Computed values

Within hybrid DFT (HSE06), PdFeCl4 [I-4] (spins parallel) is found to have a computed band-gap energy of 1.65 eV.